r2SCAN+rVV10 gives BiAg2BaP in No. 129 a unscreened plasma energy of free electrons of 4.46 eV, a least unscreened plasma energy over polarisations of 1.05 eV, a lowest plasmon of 11.86 eV, a sunlight absorbed by an opaque piece of 50 %, a daylight through a 10 nm film of 39 % and a width of hyperbolic range of 0.78 eV.
r²SCAN predicts that Y6PdAs2Se3 in C2/m has a nearest neighbours (Y–Pd) of 2.83 Å, a nearest neighbours (Y–As) of 2.84 Å and a nearest neighbours (Y–Se) of 2.90 Å.
r²SCAN gives AuK2 in No. 140 a wavelength (dip in reflectance) of 480 nm and a reflectance (dip in reflectance) of 16 %.
r²SCAN predicts that AuMgP in No. 156 has a formation energy of -0.4 eV/atom.
r²SCAN gives Mg2Cu3Ge in P63/mmc a bulk modulus of 104 GPa.
r²SCAN predicts that Ir4Zr7La3 in No. 12 has a states at the Fermi level per eV per atom of its element (La 5d) of 0.87, a states at the Fermi level per eV per atom of its element (La 4f) of 0.094, a states at the Fermi level per eV per atom of its element (Zr 4d) of 0.97 and a states at the Fermi level per eV per atom of its element (Ir 5d) of 0.25.
r2SCAN+rVV10 predicts that AgCs3O2 in No. 58 has an energy above hull of 23 meV/atom, a cohesive energy of 2.94 eV/atom and a density of 5.32 g/cm³.
r²SCAN gives MoHfN2 in No. 62 a permittivity at 633 nm (ε1) of 13 and a permittivity at 633 nm (ε2) of 12.
r²SCAN predicts that BaSr2Fe2N4 in Immm has a nearest neighbours (Fe–N) of 1.73 Å, a nearest neighbours (Sr–N) of 2.61 Å and a nearest neighbours (Ba–N) of 2.80 Å.
r²SCAN gives MgLaCa2 in No. 99 a width of hyperbolic range of 0.00 eV and a mean interband ε2 from 800 to 2500 nm of 37.
r2SCAN+rVV10 predicts that C8H7N3O3 in No. 9 has an electrons per atom (filled shells, N 2p) of 2.7 and a band centre from the valence band top (filled shells, N 2p) of -6.11 eV.
r2SCAN+rVV10 predicts that Rb3Hg2Br7 in Cmmm has an electron effective mass of 0.29 m_e.